Relaxed structures from a DFT study of the reaction N-SiH2Me* + NH3 → N-SiHMe(NH2)* + H2 (co-reactant's ligand exchange; following N-H* + SiH3Me → N-SiH2Me* + H2; the grafted Si is bonded to one NH of the surface) on β-Si3N4(0001) with 6.0 NH2 and 6.0 NH per nm²

They can include metastable forms, forms that only their symmetry keeps from distorting, and reference structures, such as a clean host or a free molecule. Many lattices were held, and may come from another functional. Learned potentials proposed many of the starting structures, and made any amorphous part.

A slab (1 C, 49 H, 69 N and 46 Si atoms), relaxed in r2SCAN+rVV10 with the first 60 atoms held:
165
Lattice="13.1581 0 0 -6.5791 11.3953 0 0 0 25" pbc="T T F"
H 10.907 0.976 6
H 6.859 1.361 6
H 1.971 1.461 6
H 4.328 4.775 6
H 0.28 5.159 6
H 8.55 5.26 6
H -2.251 8.573 6
H 6.859 8.958 6
H 1.971 9.058 6
H 4.546 1.866 6.36
H -0.657 2.727 6.36
H 9.269 3.005 6.359
H -2.033 5.664 6.36
H 5.922 6.525 6.36
H 2.689 6.803 6.359
H 4.546 9.463 6.36
H -0.657 10.323 6.36
H -3.89 10.602 6.359
N 8.772 0 7.197
Si 10.487 0.212 7.197
Si 7.731 1.379 7.197
Si 1.52 2.207 7.197
N -0.203 2.392 7.197
N 4.609 2.426 7.197
N 8.752 2.779 7.197
N 2.193 3.798 7.197
Si 3.908 4.011 7.197
Si 1.152 5.177 7.197
Si 8.099 6.006 7.197
N -1.97 6.225 7.197
N 6.376 6.191 7.197
N 2.173 6.577 7.197
N -4.386 7.597 7.197
Si -2.672 7.809 7.197
Si 7.731 8.975 7.197
Si 1.52 9.804 7.197
N -0.203 9.989 7.197
N 4.609 10.023 7.197
N -4.406 10.375 7.197
N 4.386 0 8.649
N 10.985 1.02 8.649
N 1.97 1.372 8.649
N 6.783 1.406 8.649
Si 5.059 1.591 8.649
Si -1.152 2.42 8.649
Si 9.251 3.586 8.649
N -2.193 3.799 8.649
N 4.406 4.818 8.649
N 0.203 5.205 8.649
N 8.549 5.171 8.649
Si -1.52 5.389 8.649
Si 5.427 6.218 8.649
Si 2.672 7.384 8.649
N 4.386 7.597 8.649
N -2.173 8.617 8.649
N 1.97 8.969 8.649
N 6.782 9.003 8.649
Si 5.059 9.188 8.649
Si -1.152 10.017 8.649
Si -3.908 11.183 8.649
Si 10.493 0.201 10.102
Si 7.738 1.39 10.103
Si 1.505 2.208 10.102
N -0.219 2.391 10.094
N 4.619 2.414 10.094
N 8.76 2.792 10.094
N 2.193 3.799 10.132
Si 3.914 3.998 10.101
Si 1.159 5.189 10.101
Si 8.086 6.006 10.102
N -1.962 6.212 10.094
N 6.361 6.19 10.093
N 2.182 6.59 10.093
N -4.386 7.597 10.132
Si -2.665 7.797 10.102
Si 7.739 8.987 10.101
Si 1.505 9.804 10.102
N -0.219 9.989 10.093
N 4.618 10.01 10.094
N -4.4 10.39 10.094
N 2.193 11.394 10.135
N 4.384 0.002 11.643
N 10.99 1.001 11.556
N 1.95 1.376 11.555
N 6.797 1.419 11.557
Si 5.078 1.587 11.556
Si -1.164 2.408 11.555
Si 9.245 3.6 11.556
N -2.194 3.798 11.646
N 4.412 4.802 11.555
N 0.216 5.222 11.556
N 8.531 5.174 11.556
Si -1.506 5.385 11.555
Si 5.419 6.207 11.555
Si 2.671 7.4 11.552
N 4.389 7.598 11.647
N -2.168 8.6 11.555
N 1.948 8.969 11.556
N 6.796 9.018 11.556
Si 5.077 9.186 11.555
Si -1.166 10.008 11.552
Si -3.913 11.199 11.555
N -0.155 2.427 12.934
N 4.564 2.452 12.937
N 8.753 2.723 12.937
N 6.423 6.221 12.937
N -2.019 6.25 12.936
N 2.193 6.512 12.937
N -0.161 10.028 12.93
N 4.56 10.052 12.935
N -4.403 10.322 12.938
Si 10.476 0.233 13.023
Si 7.721 1.364 13.026
Si 1.538 2.209 13.018
Si 3.9 4.022 13.016
Si 1.146 5.157 13.017
Si 8.118 6.007 13.019
Si -2.68 7.824 13.019
Si 7.724 8.96 13.019
Si 1.529 9.811 13.016
N 2.196 3.798 13.182
N -4.386 7.598 13.184
N 2.193 11.393 13.194
H 4.15 1.818 13.622
H 9.511 2.675 13.621
H -0.495 3.106 13.617
H -2.44 5.617 13.618
H 2.979 6.411 13.584
H 6.086 6.904 13.616
H 4.184 9.413 13.633
H -3.642 10.272 13.617
H -0.5 10.707 13.614
H 1.831 7.929 14.305
N 10.92 1.147 14.418
N 6.72 1.29 14.425
N 2.101 1.375 14.423
N 4.338 4.933 14.421
N 0.146 5.102 14.423
N 8.679 5.173 14.424
N -2.234 8.728 14.422
N 1.993 8.93 14.421
N 6.718 8.891 14.425
H 1.794 0.42 14.548
H 11.902 1.36 14.531
H 5.322 5.138 14.544
H -0.527 5.846 14.545
H -1.254 8.941 14.55
H 6.056 2.033 14.586
H 8.373 4.218 14.555
H 6.071 9.655 14.572
H 10.517 0.8 15.279
H 7.179 0.99 15.275
H 2.026 1.904 15.282
H 3.922 4.592 15.278
H 0.642 4.905 15.283
H 8.62 5.705 15.282
H -2.662 8.412 15.282
H 7.214 8.665 15.277
Si 2.277 9.474 16.016
H 3.614 10.131 16.145
H 1.29 10.506 16.457
H 2.964 7.269 16.877
H 1.232 7.533 17.14
C 2.215 8.012 17.171
H 2.417 8.306 18.204

A slab (1 C, 49 H, 69 N and 46 Si atoms), relaxed in r2SCAN+rVV10 with the first 60 atoms held:
165
Lattice="13.1581 0 0 -6.5791 11.3953 0 0 0 25" pbc="T T F"
H 10.907 0.976 6
H 6.859 1.361 6
H 1.971 1.461 6
H 4.328 4.775 6
H 0.28 5.159 6
H 8.55 5.26 6
H -2.251 8.573 6
H 6.859 8.958 6
H 1.971 9.058 6
H 4.546 1.866 6.36
H -0.657 2.727 6.36
H 9.269 3.005 6.359
H -2.033 5.664 6.36
H 5.922 6.525 6.36
H 2.689 6.803 6.359
H 4.546 9.463 6.36
H -0.657 10.323 6.36
H -3.89 10.602 6.359
N 8.772 0 7.197
Si 10.487 0.212 7.197
Si 7.731 1.379 7.197
Si 1.52 2.207 7.197
N -0.203 2.392 7.197
N 4.609 2.426 7.197
N 8.752 2.779 7.197
N 2.193 3.798 7.197
Si 3.908 4.011 7.197
Si 1.152 5.177 7.197
Si 8.099 6.006 7.197
N -1.97 6.225 7.197
N 6.376 6.191 7.197
N 2.173 6.577 7.197
N -4.386 7.597 7.197
Si -2.672 7.809 7.197
Si 7.731 8.975 7.197
Si 1.52 9.804 7.197
N -0.203 9.989 7.197
N 4.609 10.023 7.197
N -4.406 10.375 7.197
N 4.386 0 8.649
N 10.985 1.02 8.649
N 1.97 1.372 8.649
N 6.783 1.406 8.649
Si 5.059 1.591 8.649
Si -1.152 2.42 8.649
Si 9.251 3.586 8.649
N -2.193 3.799 8.649
N 4.406 4.818 8.649
N 0.203 5.205 8.649
N 8.549 5.171 8.649
Si -1.52 5.389 8.649
Si 5.427 6.218 8.649
Si 2.672 7.384 8.649
N 4.386 7.597 8.649
N -2.173 8.617 8.649
N 1.97 8.969 8.649
N 6.782 9.003 8.649
Si 5.059 9.188 8.649
Si -1.152 10.017 8.649
Si -3.908 11.183 8.649
Si 10.493 0.2 10.102
Si 7.738 1.39 10.102
Si 1.505 2.208 10.101
N -0.219 2.392 10.094
N 4.617 2.414 10.094
N 8.76 2.792 10.094
N 2.193 3.799 10.132
Si 3.914 3.999 10.101
Si 1.159 5.189 10.102
Si 8.086 6.007 10.101
N -1.961 6.212 10.094
N 6.361 6.19 10.093
N 2.182 6.59 10.094
N -4.386 7.597 10.132
Si -2.664 7.798 10.102
Si 7.738 8.988 10.102
Si 1.505 9.803 10.103
N -0.219 9.989 10.094
N 4.617 10.009 10.094
N -4.4 10.39 10.094
N 2.193 11.394 10.133
N 4.383 0.002 11.642
N 10.992 1.001 11.555
N 1.95 1.376 11.555
N 6.794 1.422 11.556
Si 5.075 1.587 11.554
Si -1.163 2.408 11.555
Si 9.248 3.602 11.555
N -2.192 3.799 11.644
N 4.414 4.799 11.555
N 0.217 5.224 11.557
N 8.532 5.175 11.555
Si -1.504 5.386 11.556
Si 5.419 6.205 11.555
Si 2.672 7.399 11.552
N 4.389 7.597 11.645
N -2.167 8.6 11.555
N 1.947 8.968 11.56
N 6.795 9.019 11.556
Si 5.076 9.185 11.555
Si -1.166 10.008 11.553
Si -3.914 11.199 11.555
N -0.156 2.427 12.935
N 4.564 2.448 12.939
N 8.758 2.726 12.936
N 6.423 6.22 12.936
N -2.02 6.251 12.936
N 2.199 6.511 12.939
N -0.161 10.033 12.932
N 4.556 10.049 12.935
N -4.404 10.322 12.937
Si 10.476 0.231 13.021
Si 7.724 1.368 13.018
Si 1.537 2.209 13.019
Si 3.902 4.019 13.017
Si 1.148 5.158 13.018
Si 8.118 6.007 13.018
Si -2.683 7.824 13.017
Si 7.724 8.961 13.019
Si 1.531 9.815 13.019
N 8.771 0.003 13.179
N 2.196 3.797 13.182
N -4.387 7.597 13.182
H 4.141 1.814 13.619
H 9.518 2.673 13.617
H -0.496 3.105 13.618
H -2.441 5.618 13.618
H 2.992 6.399 13.578
H 6.086 6.905 13.615
H 4.166 9.414 13.629
H -3.643 10.272 13.616
H -0.501 10.714 13.613
H 1.884 7.931 14.265
N 10.917 1.139 14.419
N 6.731 1.3 14.432
N 2.102 1.375 14.422
N 4.339 4.933 14.417
N 0.146 5.103 14.422
N 8.68 5.174 14.423
N -2.238 8.731 14.417
N 2.012 8.934 14.422
N 6.718 8.891 14.423
H 1.795 0.42 14.549
H 11.898 1.352 14.542
H 5.318 5.149 14.547
H -0.529 5.847 14.54
H -1.257 8.944 14.541
H 6.06 2.047 14.558
H 8.376 4.218 14.552
H 6.064 9.649 14.563
H 10.499 0.798 15.276
H 7.252 1.127 15.283
H 2.033 1.904 15.281
H 3.905 4.627 15.278
H 0.64 4.911 15.284
H 8.615 5.705 15.282
H -2.66 8.418 15.282
H 7.211 8.669 15.278
Si 2.015 9.42 16.065
H 2.781 10.689 16.215
H -0.251 10.436 16.261
H -0.251 8.754 16.809
C 0.323 9.687 16.815
H 2.716 8.374 16.859
H 0.404 10.021 17.854

A slab (1 C, 49 H, 69 N and 46 Si atoms), relaxed in r2SCAN+rVV10 with the first 60 atoms held:
165
Lattice="13.1581 0 0 -6.5791 11.3953 0 0 0 25" pbc="T T F"
H 10.907 0.976 6
H 6.859 1.361 6
H 1.971 1.461 6
H 4.328 4.775 6
H 0.28 5.159 6
H 8.55 5.26 6
H -2.251 8.573 6
H 6.859 8.958 6
H 1.971 9.058 6
H 4.546 1.866 6.36
H -0.657 2.727 6.36
H 9.269 3.005 6.359
H -2.033 5.664 6.36
H 5.922 6.525 6.36
H 2.689 6.803 6.359
H 4.546 9.463 6.36
H -0.657 10.323 6.36
H -3.89 10.602 6.359
N 8.772 0 7.197
Si 10.487 0.212 7.197
Si 7.731 1.379 7.197
Si 1.52 2.207 7.197
N -0.203 2.392 7.197
N 4.609 2.426 7.197
N 8.752 2.779 7.197
N 2.193 3.798 7.197
Si 3.908 4.011 7.197
Si 1.152 5.177 7.197
Si 8.099 6.006 7.197
N -1.97 6.225 7.197
N 6.376 6.191 7.197
N 2.173 6.577 7.197
N -4.386 7.597 7.197
Si -2.672 7.809 7.197
Si 7.731 8.975 7.197
Si 1.52 9.804 7.197
N -0.203 9.989 7.197
N 4.609 10.023 7.197
N -4.406 10.375 7.197
N 4.386 0 8.649
N 10.985 1.02 8.649
N 1.97 1.372 8.649
N 6.783 1.406 8.649
Si 5.059 1.591 8.649
Si -1.152 2.42 8.649
Si 9.251 3.586 8.649
N -2.193 3.799 8.649
N 4.406 4.818 8.649
N 0.203 5.205 8.649
N 8.549 5.171 8.649
Si -1.52 5.389 8.649
Si 5.427 6.218 8.649
Si 2.672 7.384 8.649
N 4.386 7.597 8.649
N -2.173 8.617 8.649
N 1.97 8.969 8.649
N 6.782 9.003 8.649
Si 5.059 9.188 8.649
Si -1.152 10.017 8.649
Si -3.908 11.183 8.649
Si 10.493 0.2 10.102
Si 7.738 1.389 10.102
Si 1.505 2.208 10.101
N -0.219 2.392 10.094
N 4.617 2.413 10.094
N 8.76 2.791 10.094
N 2.193 3.799 10.133
Si 3.914 3.999 10.101
Si 1.159 5.189 10.102
Si 8.086 6.007 10.102
N -1.961 6.212 10.094
N 6.361 6.19 10.093
N 2.182 6.59 10.094
N -4.386 7.597 10.131
Si -2.664 7.797 10.102
Si 7.738 8.988 10.102
Si 1.505 9.803 10.103
N -0.219 9.989 10.094
N 4.617 10.009 10.094
N -4.4 10.39 10.094
N 2.193 11.393 10.134
N 4.383 0.001 11.643
N 10.992 1.001 11.555
N 1.951 1.377 11.555
N 6.794 1.421 11.556
Si 5.075 1.586 11.554
Si -1.163 2.408 11.555
Si 9.247 3.602 11.555
N -2.192 3.799 11.645
N 4.414 4.799 11.555
N 0.217 5.224 11.557
N 8.532 5.175 11.555
Si -1.505 5.386 11.556
Si 5.419 6.205 11.555
Si 2.672 7.399 11.553
N 4.389 7.597 11.646
N -2.168 8.6 11.555
N 1.947 8.968 11.561
N 6.795 9.018 11.556
Si 5.076 9.185 11.555
Si -1.166 10.008 11.554
Si -3.914 11.199 11.555
N -0.155 2.426 12.935
N 4.566 2.448 12.94
N 8.756 2.726 12.936
N 6.423 6.219 12.937
N -2.02 6.251 12.936
N 2.198 6.511 12.94
N -0.161 10.032 12.933
N 4.557 10.05 12.935
N -4.406 10.322 12.937
Si 10.476 0.231 13.02
Si 7.724 1.367 13.019
Si 1.538 2.209 13.018
Si 3.902 4.019 13.017
Si 1.147 5.158 13.018
Si 8.118 6.007 13.018
Si -2.684 7.825 13.018
Si 7.722 8.961 13.019
Si 1.531 9.816 13.02
N 8.771 0.003 13.177
N 2.197 3.797 13.182
N 8.77 7.598 13.182
H 4.143 1.815 13.621
H 9.516 2.674 13.617
H -0.496 3.105 13.617
H -2.443 5.618 13.617
H 2.991 6.399 13.578
H 6.086 6.903 13.616
H 4.168 9.414 13.63
H -3.645 10.273 13.617
H -0.501 10.712 13.614
H 1.882 7.934 14.269
N 10.918 1.14 14.417
N 6.733 1.294 14.434
N 2.101 1.376 14.423
N 4.339 4.933 14.417
N 0.144 5.101 14.421
N 8.68 5.174 14.423
N -2.238 8.731 14.418
N 2.01 8.937 14.425
N 6.716 8.89 14.425
H 11.899 1.352 14.541
H 5.318 5.148 14.549
H -0.53 5.846 14.539
H -1.257 8.943 14.539
H 1.792 0.421 14.553
H 6.064 2.041 14.569
H 8.377 4.218 14.553
H 6.065 9.65 14.569
H 10.497 0.806 15.275
H 7.253 1.107 15.283
H 2.035 1.907 15.281
H 3.903 4.628 15.277
H 0.635 4.904 15.283
H 8.62 5.705 15.282
H -2.658 8.416 15.283
H 7.215 8.668 15.277
Si 2.014 9.426 16.067
H 2.715 10.734 16.201
H -0.282 10.352 16.312
H -0.22 8.657 16.818
C 0.322 9.608 16.843
H 2.783 8.421 16.853
H 0.401 9.92 17.889

A slab (1 C, 49 H, 69 N and 46 Si atoms), relaxed in r2SCAN+rVV10 with the first 60 atoms held:
165
Lattice="13.1581 0 0 -6.5791 11.3953 0 0 0 25" pbc="T T F"
H 10.907 0.976 6
H 6.859 1.361 6
H 1.971 1.461 6
H 4.328 4.775 6
H 0.28 5.159 6
H 8.55 5.26 6
H -2.251 8.573 6
H 6.859 8.958 6
H 1.971 9.058 6
H 4.546 1.866 6.36
H -0.657 2.727 6.36
H 9.268 3.005 6.359
H -2.033 5.664 6.36
H 5.922 6.525 6.36
H 2.69 6.803 6.359
H 4.546 9.463 6.36
H -0.657 10.323 6.36
H -3.89 10.602 6.359
N 8.772 0 7.197
Si 10.487 0.212 7.197
Si 7.731 1.378 7.197
Si 1.52 2.207 7.197
N -0.203 2.392 7.197
N 4.609 2.426 7.197
N 8.752 2.779 7.197
N 2.193 3.798 7.197
Si 3.908 4.011 7.197
Si 1.152 5.177 7.197
Si 8.099 6.006 7.197
N -1.97 6.225 7.197
N 6.376 6.19 7.197
N 2.173 6.577 7.197
N -4.386 7.597 7.197
Si -2.672 7.809 7.197
Si 7.731 8.975 7.197
Si 1.52 9.804 7.197
N -0.203 9.989 7.197
N 4.609 10.023 7.197
N -4.406 10.375 7.197
N 4.386 0 8.649
N 10.985 1.02 8.649
N 1.97 1.372 8.649
N 6.782 1.406 8.649
Si 5.059 1.591 8.649
Si -1.152 2.42 8.649
Si 9.251 3.586 8.649
N -2.193 3.798 8.649
N 4.406 4.818 8.649
N 0.203 5.205 8.649
N 8.549 5.171 8.649
Si -1.52 5.39 8.649
Si 5.427 6.218 8.649
Si 2.672 7.384 8.649
N 4.386 7.597 8.649
N -2.173 8.617 8.649
N 1.97 8.969 8.649
N 6.782 9.003 8.649
Si 5.059 9.188 8.649
Si -1.152 10.017 8.649
Si -3.908 11.183 8.649
Si 10.493 0.201 10.102
Si 7.738 1.39 10.103
Si 1.505 2.208 10.102
N -0.219 2.392 10.094
N 4.619 2.414 10.095
N 8.76 2.792 10.094
N 2.193 3.799 10.133
Si 3.914 3.998 10.102
Si 1.159 5.189 10.102
Si 8.086 6.006 10.102
N -1.962 6.212 10.094
N 6.361 6.19 10.094
N 2.182 6.59 10.094
N -4.386 7.597 10.132
Si -2.665 7.798 10.102
Si 7.739 8.987 10.102
Si 1.505 9.803 10.102
N -0.219 9.989 10.093
N 4.618 10.01 10.095
N -4.4 10.39 10.094
N 2.193 11.394 10.134
N 4.384 0.002 11.644
N 10.99 1.002 11.556
N 1.95 1.376 11.556
N 6.797 1.419 11.557
Si 5.078 1.587 11.556
Si -1.164 2.409 11.556
Si 9.245 3.6 11.557
N -2.194 3.798 11.646
N 4.412 4.802 11.556
N 0.215 5.222 11.556
N 8.531 5.174 11.556
Si -1.506 5.385 11.556
Si 5.419 6.207 11.555
Si 2.671 7.4 11.553
N 4.389 7.598 11.648
N -2.168 8.601 11.556
N 1.949 8.969 11.557
N 6.796 9.017 11.556
Si 5.077 9.185 11.555
Si -1.166 10.008 11.553
Si -3.913 11.199 11.555
N -0.155 2.427 12.934
N 4.565 2.452 12.938
N 8.753 2.723 12.937
N 6.423 6.22 12.937
N -2.018 6.251 12.937
N 2.193 6.511 12.937
N -0.16 10.027 12.93
N 4.562 10.054 12.935
N -4.404 10.322 12.938
Si 10.477 0.233 13.023
Si 7.721 1.363 13.026
Si 1.538 2.208 13.018
Si 3.9 4.021 13.016
Si 1.146 5.157 13.017
Si 8.118 6.007 13.019
Si -2.681 7.825 13.019
Si 7.724 8.961 13.019
Si 1.531 9.811 13.017
N 2.196 3.797 13.182
N -4.386 7.598 13.184
N 2.194 11.394 13.194
H 4.151 1.818 13.623
H 9.509 2.677 13.622
H -0.496 3.105 13.617
H -2.439 5.618 13.619
H 2.979 6.411 13.584
H 6.086 6.903 13.617
H 4.193 9.415 13.635
H -3.644 10.274 13.618
H -0.501 10.703 13.616
H 1.834 7.929 14.305
N 10.92 1.148 14.418
N 6.722 1.288 14.427
N 2.1 1.376 14.424
N 4.338 4.932 14.422
N 0.146 5.101 14.424
N 8.679 5.174 14.424
N -2.235 8.727 14.423
N 1.994 8.93 14.422
N 6.719 8.891 14.426
H 11.902 1.359 14.534
H 5.321 5.135 14.547
H -0.526 5.847 14.547
H 1.791 0.421 14.553
H 6.059 2.032 14.591
H 8.373 4.22 14.559
H -1.254 8.937 14.555
H 6.075 9.655 14.58
H 10.513 0.805 15.279
H 7.183 0.987 15.275
H 2.029 1.907 15.282
H 3.92 4.591 15.278
H 0.642 4.903 15.283
H 8.627 5.707 15.282
H -2.668 8.414 15.282
H 7.214 8.656 15.277
Si 2.323 9.464 16.012
H 3.683 10.075 16.123
H 1.377 10.528 16.465
H 2.94 7.23 16.849
H 1.228 7.564 17.157
C 2.231 8.002 17.166
H 2.471 8.281 18.195

A slab (1 C, 49 H, 69 N and 46 Si atoms), relaxed in r2SCAN+rVV10 with the first 60 atoms held:
165
Lattice="13.1581 0 0 -6.5791 11.3953 0 0 0 27.5" pbc="T T F"
H 10.907 0.976 6
H 6.859 1.361 6
H 1.971 1.461 6
H 4.328 4.775 6
H 0.28 5.159 6
H 8.55 5.26 6
H -2.251 8.573 6
H 6.859 8.958 6
H 1.971 9.058 6
H 4.546 1.866 6.36
H -0.657 2.727 6.36
H 9.268 3.005 6.359
H -2.033 5.664 6.36
H 5.922 6.525 6.36
H 2.69 6.803 6.359
H 4.546 9.463 6.36
H -0.657 10.323 6.36
H -3.89 10.602 6.359
N 8.772 0 7.197
Si 10.487 0.212 7.197
Si 7.731 1.378 7.197
Si 1.52 2.207 7.197
N -0.203 2.392 7.197
N 4.609 2.426 7.197
N 8.752 2.779 7.197
N 2.193 3.798 7.197
Si 3.908 4.011 7.197
Si 1.152 5.177 7.197
Si 8.099 6.006 7.197
N -1.97 6.225 7.197
N 6.376 6.19 7.197
N 2.173 6.577 7.197
N -4.386 7.597 7.197
Si -2.672 7.809 7.197
Si 7.731 8.975 7.197
Si 1.52 9.804 7.197
N -0.203 9.989 7.197
N 4.609 10.023 7.197
N -4.406 10.375 7.197
N 4.386 0 8.649
N 10.985 1.02 8.649
N 1.97 1.372 8.649
N 6.782 1.406 8.649
Si 5.059 1.591 8.649
Si -1.152 2.42 8.649
Si 9.251 3.586 8.649
N -2.193 3.798 8.649
N 4.406 4.818 8.649
N 0.203 5.205 8.649
N 8.549 5.171 8.649
Si -1.52 5.39 8.649
Si 5.427 6.218 8.649
Si 2.672 7.384 8.649
N 4.386 7.597 8.649
N -2.173 8.617 8.649
N 1.97 8.969 8.649
N 6.782 9.003 8.649
Si 5.059 9.188 8.649
Si -1.152 10.017 8.649
Si -3.908 11.183 8.649
Si 10.492 0.201 10.102
Si 7.738 1.39 10.103
Si 1.505 2.208 10.102
N -0.219 2.391 10.094
N 4.618 2.413 10.095
N 8.76 2.791 10.094
N 2.193 3.798 10.132
Si 3.914 3.998 10.101
Si 1.159 5.189 10.101
Si 8.086 6.006 10.102
N -1.962 6.212 10.094
N 6.361 6.19 10.094
N 2.182 6.589 10.093
N -4.386 7.597 10.131
Si -2.665 7.798 10.102
Si 7.739 8.987 10.101
Si 1.505 9.804 10.102
N -0.219 9.989 10.093
N 4.617 10.01 10.094
N -4.399 10.389 10.094
N 2.193 11.394 10.135
N 4.384 0.002 11.644
N 10.99 1.002 11.556
N 1.951 1.376 11.555
N 6.797 1.419 11.558
Si 5.078 1.586 11.557
Si -1.164 2.409 11.555
Si 9.245 3.6 11.557
N -2.194 3.798 11.647
N 4.412 4.801 11.555
N 0.215 5.222 11.556
N 8.531 5.174 11.556
Si -1.506 5.386 11.556
Si 5.418 6.206 11.555
Si 2.67 7.4 11.552
N 4.388 7.598 11.648
N -2.168 8.601 11.555
N 1.948 8.969 11.557
N 6.796 9.017 11.556
Si 5.077 9.185 11.554
Si -1.165 10.008 11.553
Si -3.913 11.199 11.555
N -0.156 2.427 12.934
N 4.565 2.451 12.939
N 8.753 2.723 12.938
N 6.423 6.22 12.937
N -2.018 6.251 12.937
N 2.193 6.51 12.936
N -0.16 10.027 12.931
N 4.562 10.053 12.934
N -4.404 10.323 12.938
Si 10.477 0.233 13.022
Si 7.721 1.363 13.026
Si 1.537 2.208 13.018
Si 3.9 4.021 13.015
Si 1.145 5.156 13.016
Si 8.118 6.007 13.019
Si -2.681 7.825 13.019
Si 7.724 8.961 13.019
Si 1.531 9.811 13.017
N 2.196 3.797 13.18
N -4.386 7.598 13.182
N 2.195 11.393 13.194
H 4.149 1.818 13.623
H 9.511 2.675 13.621
H -0.496 3.105 13.617
H -2.44 5.618 13.618
H 2.98 6.408 13.583
H 6.086 6.904 13.616
H 4.193 9.414 13.634
H -3.643 10.273 13.618
H -0.5 10.705 13.616
H 1.834 7.926 14.298
N 10.921 1.145 14.418
N 6.722 1.287 14.427
N 2.098 1.376 14.424
N 4.337 4.933 14.421
N 0.146 5.099 14.423
N 8.679 5.174 14.424
N -2.237 8.728 14.423
N 1.994 8.927 14.419
N 6.719 8.891 14.426
H 1.792 0.42 14.549
H 11.903 1.357 14.533
H 5.32 5.138 14.545
H -0.526 5.845 14.546
H 6.059 2.031 14.59
H 8.375 4.219 14.557
H -1.257 8.94 14.555
H 6.074 9.655 14.579
H 10.514 0.802 15.279
H 7.184 0.988 15.276
H 2.022 1.905 15.282
H 3.922 4.588 15.278
H 0.643 4.903 15.282
H 8.623 5.707 15.282
H -2.669 8.412 15.281
H 7.216 8.659 15.276
Si 2.332 9.45 16.01
H 3.692 10.061 16.117
H 1.389 10.511 16.475
H 2.958 7.212 16.83
H 1.248 7.54 17.153
C 2.25 7.98 17.156
H 2.497 8.255 18.184

A slab (1 C, 52 H, 70 N and 46 Si atoms), relaxed in r2SCAN+rVV10 with the first 60 atoms held:
169
Lattice="13.1581 0 0 -6.5791 11.3953 0 0 0 27.5" pbc="T T F"
H 10.907 0.976 6
H 6.859 1.361 6
H 1.971 1.461 6
H 4.328 4.775 6
H 0.28 5.159 6
H 8.55 5.26 6
H -2.251 8.573 6
H 6.859 8.958 6
H 1.971 9.058 6
H 4.546 1.866 6.36
H -0.657 2.727 6.36
H 9.268 3.005 6.359
H -2.033 5.664 6.36
H 5.922 6.525 6.36
H 2.69 6.803 6.359
H 4.546 9.463 6.36
H -0.657 10.323 6.36
H -3.89 10.602 6.359
N 8.772 0 7.197
Si 10.487 0.212 7.197
Si 7.731 1.378 7.197
Si 1.52 2.207 7.197
N -0.203 2.392 7.197
N 4.609 2.426 7.197
N 8.752 2.779 7.197
N 2.193 3.798 7.197
Si 3.908 4.011 7.197
Si 1.152 5.177 7.197
Si 8.099 6.006 7.197
N -1.97 6.225 7.197
N 6.376 6.19 7.197
N 2.173 6.577 7.197
N -4.386 7.597 7.197
Si -2.672 7.809 7.197
Si 7.731 8.975 7.197
Si 1.52 9.804 7.197
N -0.203 9.989 7.197
N 4.609 10.023 7.197
N -4.406 10.375 7.197
N 4.386 0 8.649
N 10.985 1.02 8.649
N 1.97 1.372 8.649
N 6.782 1.406 8.649
Si 5.059 1.591 8.649
Si -1.152 2.42 8.649
Si 9.251 3.586 8.649
N -2.193 3.798 8.649
N 4.406 4.818 8.649
N 0.203 5.205 8.649
N 8.549 5.171 8.649
Si -1.52 5.39 8.649
Si 5.427 6.218 8.649
Si 2.672 7.384 8.649
N 4.386 7.597 8.649
N -2.173 8.617 8.649
N 1.97 8.969 8.649
N 6.782 9.003 8.649
Si 5.059 9.188 8.649
Si -1.152 10.017 8.649
Si -3.908 11.183 8.649
Si 10.491 0.201 10.101
Si 7.738 1.39 10.103
Si 1.505 2.208 10.102
N -0.22 2.393 10.095
N 4.618 2.414 10.095
N 8.759 2.792 10.094
N 2.192 3.799 10.131
Si 3.914 3.998 10.102
Si 1.159 5.19 10.102
Si 8.086 6.007 10.101
N -1.962 6.211 10.094
N 6.36 6.19 10.094
N 2.182 6.591 10.095
N -4.385 7.597 10.129
Si -2.664 7.797 10.102
Si 7.739 8.987 10.101
Si 1.504 9.803 10.102
N -0.22 9.989 10.093
N 4.617 10.01 10.094
N -4.4 10.39 10.094
N 2.192 11.394 10.132
N 4.383 0.002 11.643
N 10.987 1.004 11.553
N 1.95 1.376 11.555
N 6.796 1.419 11.557
Si 5.077 1.587 11.556
Si -1.164 2.409 11.556
Si 9.244 3.601 11.556
N 10.964 3.798 11.647
N 4.411 4.802 11.555
N 0.215 5.22 11.556
N 8.532 5.175 11.555
Si -1.506 5.385 11.556
Si 5.418 6.207 11.556
Si 2.669 7.401 11.556
N -2.169 8.601 11.554
N 1.948 8.971 11.559
N 6.797 9.015 11.554
Si 5.078 9.186 11.553
Si -1.166 10.008 11.552
Si -3.913 11.2 11.555
N 4.388 7.599 11.651
N -0.158 2.419 12.937
N 4.566 2.452 12.938
N 8.748 2.727 12.938
N 6.422 6.218 12.939
N -2.018 6.252 12.937
N 2.188 6.513 12.94
N -0.161 10.026 12.929
N 4.574 10.061 12.933
N -4.407 10.324 12.937
Si 10.477 0.235 13.018
Si 7.72 1.364 13.025
Si 1.536 2.207 13.018
Si 3.899 4.021 13.016
Si 1.144 5.156 13.017
Si 8.118 6.008 13.018
Si -2.68 7.826 13.019
Si 7.725 8.961 13.018
Si 1.529 9.812 13.02
N 8.774 -0.001 13.185
N 2.194 3.796 13.179
N -4.385 7.598 13.179
H 4.154 1.818 13.624
H 9.506 2.683 13.622
H -0.5 3.092 13.625
H -2.441 5.619 13.619
H 2.972 6.415 13.59
H 6.084 6.9 13.619
H 4.237 9.423 13.649
H -3.648 10.278 13.62
H -0.505 10.697 13.618
H 1.809 7.943 14.343
N 10.904 1.146 14.422
N 6.729 1.285 14.432
N 2.101 1.376 14.424
N 4.335 4.933 14.422
N 0.144 5.097 14.425
N 8.679 5.179 14.426
N -2.238 8.73 14.423
N 1.974 8.945 14.439
N 6.727 8.887 14.429
H 5.319 5.137 14.545
H -0.528 5.844 14.544
H 1.787 0.424 14.559
H 11.882 1.341 14.586
H 6.067 2.026 14.606
H 8.368 4.227 14.567
H -1.257 8.934 14.561
H 6.096 9.657 14.608
H 10.434 0.845 15.267
H 7.196 0.979 15.276
H 2.036 1.912 15.28
H 3.921 4.59 15.279
H 0.648 4.913 15.283
H 8.622 5.718 15.28
H -2.677 8.419 15.28
H 7.219 8.615 15.27
Si 2.484 9.505 15.971
H 3.948 9.829 15.971
H 1.8 10.774 16.344
H 2.724 7.277 16.998
H 1.125 7.956 17.343
C 2.189 8.194 17.261
H 4.605 11.227 17.425
H 10.874 1.319 18.01
H 2.544 8.526 18.24
N 10.968 0.344 18.275
H 11.79 0.285 18.866
